Relaxed structures from a DFT study of a regular O atom near the interface of amorphous Al2O3 on ZnO(11-20)

They can include metastable forms and reference structures, such as a clean host or a free molecule. Learned potentials proposed many of the starting structures, and made any amorphous part.

A reaction's end (Al50HO139Zn64, charge +1), relaxed in r2SCAN:
254
Lattice="11.2082 0 0 0 10.4233 0 0 0 24.4161" pbc="T T T"
Zn 7.469 2.72 0.269
O 9.693 1.725 0.584
Zn 3.822 5.152 0.639
O 3.926 7.159 0.553
O 2.096 9.851 0.58
O 7.517 10.064 0.622
Zn 9.504 10.206 0.589
O 1.85 4.633 0.73
O 7.503 4.627 0.705
Zn 1.879 2.665 0.788
Zn 1.999 7.824 0.79
Zn 7.621 7.936 0.832
O 3.802 2.109 0.949
Zn 9.273 5.231 0.944
O 9.444 7.258 0.853
Zn 3.849 0.152 1.185
O 6.735 2.091 2.198
Zn 10.356 2.52 2.246
O 1.06 1.938 2.344
O 4.724 4.683 2.31
Zn 6.642 5.223 2.286
Zn 4.834 7.778 2.316
O 10.421 9.766 2.3
Zn 1.047 10.396 2.264
Zn 6.76 0.139 2.361
O 10.408 4.518 2.355
O 1.133 7.211 2.429
O 6.69 7.214 2.376
Zn 10.462 7.807 2.428
Zn 4.923 2.737 2.479
Zn 1.024 5.244 2.457
O 4.916 9.762 2.484
O 9.503 1.955 3.916
Zn 7.646 2.623 3.871
O 7.594 4.593 3.922
O 3.901 7.203 3.943
O 2.034 9.817 3.888
O 7.66 9.79 3.918
O 3.91 1.973 3.974
Zn 2.028 2.57 3.968
O 2.008 4.55 3.98
Zn 3.855 5.23 3.992
Zn 9.469 5.163 4.002
O 9.502 7.144 3.996
Zn 2.049 7.843 4.05
Zn 7.64 7.807 3.991
Zn 9.526 10.403 3.954
Zn 3.906 10.422 4.072
O 6.726 1.951 5.5
O 1.11 1.938 5.58
Zn 4.864 2.589 5.598
Zn 10.445 2.555 5.551
O 10.437 4.532 5.583
O 4.824 4.565 5.563
Zn 1.088 5.169 5.626
Zn 6.698 5.187 5.561
O 1.109 7.151 5.617
O 6.712 7.163 5.596
Zn 4.852 7.785 5.588
Zn 10.444 7.772 5.609
O 4.867 9.759 5.612
O 10.452 9.752 5.563
Zn 1.103 10.389 5.565
Zn 6.736 10.395 5.563
Zn 7.673 2.539 7.135
O 7.651 4.516 7.139
O 3.918 1.93 7.177
O 9.539 1.905 7.173
Zn 2.048 2.549 7.217
O 2.037 4.527 7.216
Zn 9.519 5.134 7.232
Zn 3.897 5.163 7.204
O 3.913 7.139 7.189
O 9.52 7.114 7.206
Zn 2.046 7.763 7.249
Zn 7.658 7.76 7.222
O 2.04 9.743 7.168
O 7.669 9.733 7.154
Zn 3.907 10.378 7.216
Zn 9.534 10.35 7.227
O 6.751 1.89 8.752
Zn 4.891 2.543 8.78
Zn 10.479 2.496 8.803
O 4.846 4.521 8.803
O 10.46 4.474 8.827
Zn 6.716 5.138 8.752
O 6.727 7.113 8.841
Zn 10.474 7.732 8.812
Zn 4.862 7.753 8.809
O 4.865 9.725 8.787
O 10.458 9.707 8.843
Zn 6.74 10.333 8.792
Zn 1.106 10.358 8.808
O 1.152 1.913 8.85
Zn 1.113 5.111 8.866
O 1.133 7.096 8.861
Zn 7.736 2.491 10.337
O 7.669 4.468 10.31
O 9.59 1.806 10.423
O 3.972 1.915 10.377
Zn 3.905 5.127 10.42
O 9.551 7.044 10.394
O 3.95 7.104 10.421
O 2.028 9.699 10.391
O 7.702 9.66 10.353
Zn 3.883 10.356 10.376
Zn 2.1 2.51 10.494
O 2.04 4.504 10.484
Zn 9.543 5.056 10.484
Zn 2.082 7.734 10.46
Zn 7.689 7.693 10.456
Zn 9.576 10.234 10.559
O 4.914 9.735 11.928
O 6.784 1.833 11.986
Zn 10.624 2.358 12.004
Zn 4.881 2.486 12.034
Zn 6.795 5.089 11.972
Zn 10.468 7.588 12.047
Zn 6.802 10.225 12.03
O 10.517 4.34 12.078
O 4.891 4.507 12.067
Zn 4.864 7.746 12.06
Zn 1.158 10.224 12.137
O 1.293 1.771 12.156
Zn 1.151 5.072 12.204
O 1.211 7.129 12.207
O 6.725 7.069 12.198
O 10.488 9.559 12.226
O 7.983 4.151 13.133
O 9.226 6.528 13.173
O 8.012 9.28 13.214
O 2.636 9.396 13.185
O 3.74 1.626 13.352
O 9.279 1.57 13.391
Al 7.731 2.457 13.376
O 2.448 4.184 13.415
O 3.733 6.785 13.389
Al 4.115 10.327 13.504
Al 9.646 4.841 13.636
Al 4 5.034 13.561
Al 7.841 7.557 13.563
Al 2.252 7.744 13.57
Al 2.171 2.365 13.797
Al 9.534 9.902 13.958
O 0.555 2.887 14.371
O 0.182 5.585 14.365
O 5.463 9.979 14.5
O 11.041 0.263 14.583
O 6.731 2.007 14.754
Al 10.361 1.962 14.816
O 4.935 4.299 14.86
O 9.794 8.326 14.959
O 9.503 3.743 15.084
O 1.291 8.143 15.064
Al 11.048 7.103 15.185
Al 6.764 0.274 15.346
Al 1.292 4.391 15.252
O 7.441 7.252 15.255
O 8.53 0.051 15.53
O 2.385 0.498 15.528
Al 0.989 9.899 15.644
O 2.533 3.043 15.74
O 2.736 5.596 15.717
Al 6.115 3.224 15.883
Al 3.778 4.215 16.257
O 4.921 7.709 16.332
O 6.849 4.832 16.373
Al 6.267 6.52 16.416
Al 8.804 7.65 16.444
O 10.175 1.86 16.6
Al 3.143 1.563 16.743
Al 10.048 3.611 16.747
O 10.254 6.595 16.687
O 4.64 2.726 16.911
O 0.42 4.383 16.886
Al 3.416 6.781 16.988
O 6.332 10.419 17.043
Al 9.508 0.23 17.054
O 11.193 9.828 17.178
O 7.23 2.602 17.275
O 4.553 5.428 17.494
Al 5.007 9.132 17.567
O 3.86 0.06 17.674
O 1.713 6.826 17.738
O 7.395 6.974 17.743
O 8.987 8.888 17.784
Al 7.466 4.245 17.887
Al 0.189 5.902 17.992
O 9.203 4.352 18.145
Al 6.999 1.166 18.217
O 2.114 1.635 18.322
O 3.83 7.97 18.436
O 8.669 0.765 18.611
Al 10.945 9.018 18.774
O 2.779 4.168 18.867
Al 7.675 8.285 18.879
Al 2.714 0.119 18.98
Al 4.509 4.499 19.023
Al 1.328 3.047 19.097
Al 2.291 7.687 19.15
O 6.159 9.183 19.139
O 6.286 4.163 19.212
O 10.69 7.271 19.154
O 1.534 9.267 19.294
O 10.88 2.372 19.441
O 0.401 4.738 19.434
Al 9.971 3.935 19.766
O 6.252 1.488 19.914
Al 9.654 1.255 20.093
O 10.327 9.93 20.2
O 8.615 2.783 20.308
Al 5.737 10.285 20.449
Al 6.947 3.138 20.543
O 2.206 6.689 20.519
O 8.13 7.765 20.502
O 3.887 10.276 20.455
Al 2.315 4.818 20.65
Al 9.771 6.951 20.65
O 4.192 4.734 20.771
O 1.842 2.987 20.866
O 9.445 5.221 20.91
H 3.546 9.518 20.97
O 6.833 4.391 21.814
O 10.991 7.627 21.788
O 6.542 9.654 21.869
O 10.038 1.159 21.981
Al 10.761 9.899 21.971
Al 5.239 5.079 22.124
Al 7.065 7.778 22.124
O 1.227 0.149 22.249
Al 1.589 1.957 22.213
O 5.395 6.847 22.175
Al 1.561 7.092 22.16
O 1.783 5.265 22.337
Al 8.605 4.937 22.51
O 2.876 8.334 22.614
O 8.428 6.772 22.78
O 3.141 1.503 22.961
O 8.713 3.294 23.129
Al 2.676 10.071 23.249
Al 10.06 2.27 23.363
O 0.603 2.867 23.453
O 4.563 4.145 23.504
Al 4.573 7.936 23.459
O 10.059 9.186 23.451
O 6.069 1.569 23.632
O 10.256 5.316 23.589
Al 10.184 7.33 23.563
Al 4.503 2.375 23.732
Al 0.792 4.986 23.729
Al 6.304 10.162 23.655
O 6.383 8.244 23.816
O 4.476 9.794 23.79
O 0.846 6.973 23.92

A reaction's end (Al50HO139Zn64, charge +1), relaxed in r2SCAN:
254
Lattice="11.2082 0 0 0 10.4233 0 0 0 24.4161" pbc="T T T"
Zn 7.464 2.724 0.257
O 3.922 7.163 0.541
O 9.687 1.731 0.572
Zn 3.816 5.157 0.628
O 2.09 9.855 0.569
O 7.511 10.069 0.611
Zn 9.498 10.211 0.577
O 1.844 4.638 0.719
O 7.498 4.631 0.693
Zn 1.872 2.67 0.777
O 9.439 7.263 0.84
Zn 1.994 7.829 0.778
Zn 7.616 7.942 0.821
O 3.795 2.114 0.937
Zn 9.268 5.236 0.933
Zn 3.843 0.158 1.174
O 6.729 2.096 2.186
Zn 10.35 2.525 2.235
O 1.055 1.943 2.333
O 10.403 4.522 2.344
O 4.719 4.688 2.298
Zn 6.637 5.227 2.274
Zn 4.829 7.782 2.304
O 10.416 9.77 2.288
Zn 1.042 10.401 2.253
Zn 6.754 0.144 2.35
Zn 1.018 5.248 2.446
O 1.127 7.215 2.417
O 6.685 7.218 2.364
Zn 10.457 7.812 2.416
Zn 4.917 2.741 2.467
O 4.91 9.767 2.472
O 9.498 1.96 3.905
Zn 7.64 2.627 3.859
O 7.589 4.597 3.91
O 3.896 7.207 3.931
O 2.029 9.821 3.876
O 7.654 9.794 3.906
Zn 9.521 10.407 3.942
O 3.905 1.977 3.962
Zn 2.022 2.574 3.959
O 2.002 4.554 3.97
Zn 3.85 5.234 3.981
Zn 9.464 5.167 3.992
O 9.498 7.148 3.983
Zn 2.043 7.847 4.038
Zn 7.635 7.811 3.979
Zn 3.901 0.003 4.06
O 6.721 1.955 5.488
Zn 10.44 2.559 5.54
Zn 6.692 5.191 5.549
O 1.105 1.942 5.571
Zn 4.859 2.592 5.586
O 10.432 4.536 5.572
O 4.819 4.569 5.551
Zn 1.083 5.172 5.617
O 1.104 7.154 5.606
O 6.707 7.166 5.583
Zn 4.847 7.788 5.576
Zn 10.439 7.776 5.597
O 4.862 9.762 5.599
O 10.447 9.755 5.551
Zn 1.097 10.393 5.554
Zn 6.731 10.399 5.55
Zn 7.668 2.543 7.123
O 7.646 4.519 7.127
O 7.665 9.736 7.141
O 3.913 1.933 7.166
O 9.534 1.909 7.162
Zn 2.042 2.551 7.21
O 2.031 4.529 7.206
Zn 9.514 5.137 7.221
Zn 3.892 5.166 7.193
O 3.908 7.141 7.176
O 9.515 7.117 7.194
Zn 2.041 7.766 7.238
Zn 7.654 7.763 7.209
O 2.035 9.746 7.156
Zn 3.902 10.382 7.203
Zn 9.53 10.353 7.215
O 6.746 1.894 8.74
Zn 6.711 5.141 8.739
O 1.148 1.917 8.845
Zn 4.885 2.546 8.769
Zn 10.475 2.499 8.793
O 4.841 4.524 8.791
O 10.454 4.477 8.816
O 1.128 7.097 8.849
O 6.722 7.116 8.827
Zn 10.47 7.734 8.799
Zn 4.857 7.755 8.796
O 4.861 9.727 8.773
O 10.455 9.71 8.83
Zn 6.736 10.336 8.778
Zn 1.102 10.362 8.797
Zn 1.109 5.112 8.858
Zn 7.732 2.494 10.323
O 7.664 4.471 10.298
O 7.7 9.663 10.338
O 9.586 1.81 10.414
O 3.964 1.917 10.365
Zn 3.897 5.129 10.408
O 9.547 7.046 10.381
O 3.944 7.106 10.407
Zn 2.076 7.734 10.449
Zn 7.685 7.696 10.442
O 2.024 9.7 10.378
Zn 3.878 10.359 10.36
Zn 2.093 2.51 10.495
O 2.034 4.505 10.477
Zn 9.539 5.058 10.474
Zn 9.574 10.237 10.546
O 4.914 9.736 11.91
O 6.777 1.837 11.971
Zn 10.621 2.36 11.996
Zn 4.872 2.491 12.021
Zn 6.786 5.093 11.958
Zn 10.464 7.589 12.035
Zn 4.857 7.747 12.046
Zn 6.801 10.231 12.011
O 10.51 4.342 12.069
O 4.882 4.51 12.056
Zn 1.154 10.223 12.123
O 1.288 1.767 12.156
Zn 1.149 5.069 12.2
O 1.207 7.132 12.197
O 6.719 7.073 12.183
O 10.482 9.561 12.214
O 7.974 4.157 13.121
O 9.219 6.533 13.159
O 8.004 9.284 13.2
O 2.636 9.399 13.172
O 3.742 1.629 13.341
O 9.268 1.576 13.379
Al 7.72 2.463 13.362
O 2.439 4.179 13.416
O 3.727 6.786 13.375
Al 7.833 7.561 13.548
Al 4.117 10.33 13.481
Al 9.637 4.847 13.623
Al 3.991 5.034 13.551
Al 2.248 7.748 13.558
Al 2.167 2.341 13.821
Al 9.524 9.906 13.945
O 0.548 2.891 14.368
O 0.178 5.596 14.352
O 5.455 9.98 14.49
O 11.025 0.271 14.569
O 6.722 2.012 14.741
Al 10.349 1.97 14.803
O 4.931 4.306 14.851
O 9.789 8.332 14.946
O 9.494 3.752 15.072
O 1.288 8.156 15.053
Al 1.29 4.4 15.234
Al 11.046 7.112 15.175
O 7.436 7.258 15.241
Al 6.754 0.28 15.335
O 8.519 0.053 15.52
O 2.354 0.549 15.481
Al 0.979 9.914 15.624
O 2.528 3.06 15.738
O 2.733 5.609 15.704
Al 6.109 3.231 15.871
Al 3.775 4.228 16.249
O 4.916 7.715 16.321
O 6.843 4.84 16.364
Al 6.263 6.528 16.402
Al 8.799 7.658 16.43
O 10.164 1.869 16.588
Al 3.133 1.576 16.725
Al 10.045 3.62 16.733
O 10.25 6.604 16.675
O 4.635 2.733 16.901
O 0.416 4.393 16.872
O 6.318 0.008 17.032
Al 9.503 0.239 17.04
Al 3.411 6.789 16.978
O 11.192 9.839 17.164
O 7.226 2.608 17.261
O 4.547 5.436 17.487
O 3.829 0.052 17.628
Al 4.999 9.139 17.55
O 1.709 6.832 17.727
O 7.392 6.988 17.727
O 8.99 8.895 17.775
Al 7.462 4.249 17.875
Al 0.184 5.908 17.98
O 9.198 4.358 18.133
Al 6.994 1.174 18.205
O 2.109 1.642 18.306
O 3.824 7.979 18.427
O 8.663 0.77 18.598
Al 10.934 9.023 18.757
O 2.774 4.173 18.857
Al 7.671 8.295 18.867
Al 2.704 0.121 18.954
Al 4.505 4.504 19.013
Al 1.323 3.053 19.085
O 10.686 7.276 19.142
Al 2.284 7.693 19.139
O 6.154 9.192 19.125
O 6.282 4.169 19.2
O 1.526 9.272 19.28
O 10.875 2.376 19.427
O 0.397 4.742 19.422
Al 9.967 3.94 19.753
O 6.246 1.495 19.901
Al 9.65 1.26 20.081
O 10.32 9.935 20.187
O 8.61 2.789 20.295
O 3.882 10.288 20.428
Al 5.733 10.293 20.436
Al 6.943 3.145 20.531
O 2.201 6.694 20.508
O 8.125 7.772 20.49
Al 2.31 4.823 20.639
Al 9.766 6.956 20.638
O 4.188 4.739 20.761
O 1.837 2.992 20.854
O 9.44 5.226 20.898
H 3.539 9.531 20.941
O 6.829 4.396 21.803
O 10.986 7.634 21.777
O 6.534 9.66 21.856
O 10.034 1.163 21.968
Al 10.755 9.903 21.958
Al 5.235 5.083 22.114
Al 1.556 7.098 22.149
Al 7.06 7.783 22.112
O 1.222 0.153 22.238
Al 1.585 1.96 22.201
O 5.39 6.851 22.164
O 1.777 5.271 22.325
Al 8.601 4.942 22.499
O 2.871 8.338 22.603
O 8.424 6.777 22.766
O 3.137 1.506 22.947
O 8.709 3.298 23.116
Al 2.671 10.074 23.237
Al 10.055 2.274 23.351
O 0.598 2.87 23.441
Al 4.568 7.941 23.447
O 10.052 9.191 23.439
O 4.558 4.149 23.493
O 6.064 1.574 23.62
O 10.25 5.32 23.577
Al 10.178 7.335 23.551
Al 6.298 10.167 23.643
Al 4.497 2.38 23.72
Al 0.787 4.992 23.718
O 6.379 8.249 23.803
O 4.471 9.798 23.78
O 0.84 6.979 23.908

A reaction's end (Al50HO139Zn64, charge +1), relaxed in r2SCAN:
254
Lattice="11.2082 0 0 0 10.4233 0 0 0 24.4161" pbc="T T T"
Zn 7.506 2.64 0.283
O 9.635 1.734 0.557
Zn 3.83 5.075 0.613
O 3.924 7.086 0.585
O 2.095 9.821 0.554
Zn 9.515 10.195 0.592
Zn 1.871 2.602 0.742
O 7.543 4.532 0.746
O 1.847 4.576 0.72
Zn 2.002 7.792 0.737
O 7.552 9.963 0.703
O 3.784 2.078 0.896
O 9.459 7.205 0.871
Zn 7.638 7.875 0.898
Zn 9.291 5.189 0.955
Zn 3.853 0.12 1.146
Zn 10.348 2.498 2.226
Zn 1.066 10.364 2.23
O 1.046 1.909 2.32
O 6.724 2.043 2.262
O 4.723 4.633 2.304
Zn 6.642 5.164 2.289
Zn 4.83 7.735 2.307
O 10.43 9.753 2.306
Zn 6.749 0.102 2.396
Zn 4.906 2.68 2.435
O 10.426 4.491 2.373
Zn 1.041 5.225 2.43
O 1.146 7.193 2.409
O 6.681 7.151 2.428
Zn 10.48 7.791 2.423
O 4.898 9.728 2.48
O 9.498 1.941 3.906
Zn 2.017 2.556 3.928
Zn 7.638 2.609 3.89
O 2.029 9.804 3.886
Zn 9.52 10.39 3.943
O 3.896 1.955 3.966
O 2.011 4.537 3.972
O 7.598 4.579 3.951
Zn 3.862 5.209 3.973
Zn 9.469 5.157 3.988
O 9.505 7.138 3.996
O 3.905 7.184 3.96
Zn 2.054 7.83 4.023
Zn 7.636 7.785 4.013
O 7.654 9.767 3.966
Zn 3.905 10.403 4.066
O 6.708 1.951 5.524
Zn 10.439 2.564 5.521
Zn 1.098 10.395 5.543
O 1.102 1.945 5.559
Zn 4.846 2.589 5.578
O 10.435 4.54 5.583
O 4.814 4.568 5.574
Zn 1.086 5.177 5.596
Zn 6.685 5.194 5.561
O 1.106 7.16 5.606
O 6.701 7.168 5.631
Zn 4.842 7.791 5.591
Zn 10.443 7.783 5.595
O 4.847 9.767 5.644
O 10.444 9.761 5.573
Zn 6.719 10.399 5.582
O 9.519 1.931 7.149
Zn 7.655 2.569 7.13
O 3.909 1.954 7.183
Zn 2.041 2.576 7.173
O 7.635 4.546 7.162
O 2.03 4.553 7.201
Zn 3.889 5.19 7.201
Zn 9.504 5.166 7.2
O 9.506 7.145 7.201
O 3.907 7.169 7.217
Zn 2.039 7.789 7.221
Zn 7.645 7.787 7.238
O 2.026 9.768 7.17
O 7.642 9.762 7.205
Zn 3.895 10.403 7.247
Zn 9.512 10.379 7.206
Zn 6.681 5.2 8.742
O 6.73 1.935 8.757
O 1.133 1.953 8.812
Zn 10.469 2.546 8.751
Zn 4.869 2.589 8.777
O 10.452 4.521 8.805
O 4.82 4.571 8.826
Zn 1.108 5.156 8.833
O 1.12 7.142 8.847
Zn 4.838 7.811 8.828
Zn 10.463 7.776 8.789
O 10.427 9.752 8.849
Zn 1.084 10.399 8.785
Zn 6.697 10.382 8.811
O 6.702 7.174 8.87
O 4.818 9.785 8.875
Zn 7.706 2.604 10.306
O 7.62 4.574 10.331
O 9.551 1.879 10.372
O 3.97 1.965 10.391
Zn 2.103 2.561 10.419
Zn 9.506 5.114 10.424
Zn 3.909 5.211 10.45
O 9.506 7.1 10.364
Zn 2.083 7.801 10.422
O 7.64 9.709 10.425
O 1.966 9.764 10.405
O 2.048 4.554 10.452
O 3.96 7.195 10.478
Zn 7.648 7.733 10.49
Zn 9.512 10.322 10.506
Zn 3.839 10.407 10.487
O 6.765 1.925 11.946
Zn 10.61 2.453 11.922
Zn 4.869 2.592 12.032
O 10.482 4.422 12.018
Zn 6.789 5.239 12.015
Zn 10.426 7.61 11.996
Zn 6.688 10.339 11.981
O 1.267 1.832 12.077
O 4.894 4.62 12.11
Zn 1.127 5.122 12.132
O 1.149 7.161 12.122
Zn 4.855 7.847 12.143
O 4.826 9.843 12.131
Zn 1.021 10.287 12.114
O 10.287 9.583 12.238
O 6.766 7.243 12.312
O 7.973 4.222 13.109
O 2.486 9.422 13.137
O 9.219 6.604 13.207
O 9.289 1.628 13.301
O 3.696 1.738 13.325
Al 7.736 2.527 13.328
O 2.439 4.301 13.388
O 3.671 6.865 13.396
Al 2.147 7.754 13.504
Al 9.639 4.883 13.601
Al 4.003 5.129 13.629
O 7.684 9.571 13.595
Al 3.843 0.017 13.683
Al 2.131 2.501 13.68
Al 7.884 7.666 13.752
Al 9.524 10.045 13.941
O 0.52 3.004 14.232
O 0.133 5.643 14.307
O 11.111 0.323 14.471
O 6.726 1.942 14.66
Al 10.373 2.037 14.745
O 5.165 10.039 14.794
O 4.972 4.326 14.881
O 9.557 8.399 14.896
Al 6.97 0.16 15.048
O 9.463 3.738 15.034
O 1.131 8.142 14.956
Al 10.852 7.146 15.098
Al 1.306 4.484 15.181
O 2.494 0.428 15.322
O 7.37 7.115 15.343
O 8.76 0.381 15.522
Al 1.031 9.886 15.508
O 2.483 3.034 15.665
O 2.774 5.584 15.715
Al 6.097 3.105 15.885
O 4.815 7.57 16.188
Al 3.766 4.182 16.254
Al 4.99 9.322 16.436
O 10.525 2.01 16.538
O 6.89 4.634 16.545
Al 3.136 1.546 16.627
Al 6.199 6.34 16.569
O 10.159 6.629 16.643
Al 8.665 7.636 16.575
Al 10.111 3.714 16.668
O 6.647 9.966 16.717
O 4.594 2.663 16.811
O 0.429 4.533 16.767
Al 9.827 0.446 16.957
Al 3.433 6.756 17.077
O 0.081 9.82 17.063
O 7.077 2.249 17.303
O 3.924 10.375 17.357
O 4.633 5.398 17.496
O 1.712 6.842 17.707
O 7.258 7.143 17.803
O 9.083 8.86 17.857
Al 7.269 0.647 17.971
Al 7.482 3.824 17.991
Al 0.205 5.924 17.96
O 9.205 4.198 18.107
O 2.234 1.528 18.261
O 8.956 0.853 18.434
O 3.853 7.865 18.547
Al 10.912 8.994 18.701
O 2.85 4.098 18.814
Al 2.893 10.371 18.798
Al 7.71 8.409 18.954
Al 1.43 2.943 19.106
Al 4.571 4.454 19.061
O 10.715 7.231 19.14
Al 2.263 7.658 19.173
O 1.549 9.262 19.18
O 6.298 4.003 19.273
O 0.436 4.668 19.332
O 6.781 9.928 19.273
O 10.977 2.313 19.517
Al 10.022 3.876 19.734
H 4.288 9.074 19.766
Al 9.709 1.212 20.085
O 4.159 10.001 20.137
O 8.599 2.723 20.22
O 10.326 9.871 20.178
O 2.115 6.641 20.52
O 8.107 7.716 20.52
Al 9.77 6.922 20.637
Al 5.856 0.094 20.674
Al 2.334 4.796 20.651
Al 6.981 3.139 20.758
O 4.194 4.802 20.762
O 5.94 1.778 20.892
O 1.929 2.96 20.859
O 9.508 5.175 20.891
O 6.901 4.554 21.84
O 10.98 7.623 21.789
O 10.035 1.09 21.962
O 6.598 9.578 21.978
Al 10.775 9.829 21.954
Al 5.252 5.092 22.123
O 1.243 0.088 22.208
Al 1.628 1.888 22.178
O 5.386 6.856 22.186
Al 1.536 7.038 22.176
Al 7.072 7.746 22.18
O 1.778 5.211 22.342
Al 8.646 4.925 22.507
O 2.833 8.214 22.717
O 8.483 6.767 22.793
O 3.188 1.411 22.898
O 8.683 3.229 23.018
Al 2.699 9.988 23.186
Al 10.047 2.231 23.315
O 0.614 2.78 23.42
O 4.598 4.085 23.47
Al 4.562 7.878 23.486
O 10.093 9.167 23.479
O 10.241 5.216 23.595
Al 10.174 7.316 23.574
Al 4.547 2.3 23.671
Al 0.783 4.939 23.73
Al 6.326 10.07 23.742
O 6.095 1.465 23.829
O 4.482 9.72 23.786
O 0.797 6.897 23.933
O 6.376 8.147 23.907
